DFT results

compound; case; theory; remark; result
MoCp(CO)2(NO) adsorbed on Mo(321); -; optB88-vdW//rev-vdW-DF2; the same calculation in rev-vdW-DF2 missed its lab check; "adsorption energy (negative values indicate binding) -6.07 eV; formation energy (reference states: Mo(s), CH4(g), H2O(g), NH3(g), H2(g)) 5.35 eV"
Ti(OMe)4 adsorbed on hydroxylated monoclinic HfO2(-111), with 2.3 terminal OH and 2.3 bridging OH per nm²; intact molecule, surface coverage 0.76 nm^-2; rev-vdW-DF2//r2SCAN+rVV10; "not checked against measurements; counts from the monomer, though the vapour can be largely dimers; a bond of the surface opens"; E_ads (negative for stable adsorption) -3.18 eV
AlH2I adsorbed on the Al/Ir-terminated IrAl(110) surface; -; optB88-vdW//rev-vdW-DF2; "the same calculation in rev-vdW-DF2 missed its lab check; a bond is so stretched that an adsorbate may be little more than its pieces"; "adsorption energy (negative values indicate binding) -3.48 eV; formation energy referenced to solid Al and gas-phase HI and H2 -3.73 eV"
HCOOH adsorbed on α-cristobalite SiO2(101) with 4.9 Si-CH3 per nm²; coverage 0.61 per nm², intact; r2SCAN+rVV10; not checked against measurements; E_ads (negative for stable adsorption) -0.48 eV
octafluorocyclobutane adsorbed on Ir(111), with a quarter layer of O in fcc hollows (2×2); intact molecule, surface coverage 0.98 nm^-2; rev-vdW-DF2; not checked against measurements; E_ads (negative for stable adsorption) -0.32 eV
WCl6 on an isolated monolayer of MoS2; intact molecule, surface coverage 0.72 nm^-2; r2SCAN+rVV10; not checked against measurements; E_ads (negative for stable adsorption) -0.52 eV
cyclo[C(CH(CH3)2)CH2CH2C(CH3)CHCH](ads) on Ru(0001); -; rev-vdW-DF2; this method missed its lab check; "adsorption energy (negative values indicate binding) -2.48 eV; energy of formation from CH4(g) and H2(g) 6.19 eV"
H2 adsorbed on the hydroxylated (0001) surface of α-Al2O3, with 15.3 bridging OH groups per nm²; intact molecule, surface coverage 0.73 nm^-2; r2SCAN+rVV10; not checked against measurements; E_ads (negative for stable adsorption) -0.09 eV
atomic N adsorbed on bare TiN(111), ending in Ti; coverage 1.08 per nm²; rev-vdW-DF2; the same calculation in r2SCAN+rVV10 missed its lab check; "E_ads (negative for stable adsorption) -7.94 eV; ΔE_ads relative to ½ N2(g) -2.78 eV"
HfCl4 adsorbate on a free graphene layer; intact molecule, surface coverage 0.77 nm^-2; RPA@PBEsol//r2SCAN+rVV10; not checked against measurements; E_ads (negative for stable adsorption) -0.42 eV
H2O/β-Si3N4(10-10) (clean surface); intact molecule, surface coverage 0.76 nm^-2; RPBE-D3//r2SCAN+rVV10; not checked against measurements; E_ads (negative for stable adsorption) -1.20 eV
atomic H adsorbed on bare rutile TiO2(110); surface coverage 0.87 /nm²; rev-vdW-DF2//r2SCAN+rVV10; "not checked against measurements; a self-trapped state could be lower; the gap nearly closes, so it's sensitive to the cell and method; depends on the slab's thickness"; "E_ads (negative for stable adsorption) -2.71 eV; ΔE_ads relative to ½ H2(g) -0.28 eV"
HfBr4/Si(100)-(2×1)-Cl (one Cl bonded to each dimer atom); intact molecule, surface coverage 0.85 nm^-2; r2SCAN+rVV10; "not checked against measurements; at best metastable, as a reacted form is lower in r2SCAN+rVV10"; E_ads (negative for stable adsorption) -0.37 eV
F adsorbed on the clean m-ZrO2(-111) surface; surface coverage 0.75 /nm²; r2SCAN+rVV10; not checked against measurements; "E_ads (negative for stable adsorption) -3.14 eV; ΔE_ads relative to ½ F2(g) -2.28 eV"
adsorbed MoO2I on Si-terminated Mo5Si3(110); -; r2SCAN+rVV10//rev-vdW-DF2; the same calculation in rev-vdW-DF2 missed its lab check; "adsorption energy (negative values indicate binding) -4.83 eV; formation energy relative to Mo(s), HI(g), H2O(g) and H2(g) -2.93 eV"
WF6 over fluorinated β-Ga2O3(010) bearing F at 2.9 nm⁻² in terminal and 8.7 nm⁻² in bridging sites; intact molecule, surface coverage 0.73 nm^-2; r2SCAN+rVV10; "not checked against measurements; the surface is metastable, as it has a lower form"; E_ads (negative for stable adsorption) -1.10 eV